| crystal | space group | method | elastic constant C44 [GPa] | ν_VRH | longitudinal wave speed c_L in a polycrystal [km s⁻¹] | transverse sound velocity v_t of the polycrystalline aggregate [km s⁻¹] | Debye temperature Θ_D from the average sound velocity [K] |
|---|---|---|---|---|---|---|---|
| Li2Cr3SO8 | R-3m, No. 166 | PET-OMat-S (machine-learned potential) | 72.04 | 0.266 | 7.450 | 4.204 | 638.2 |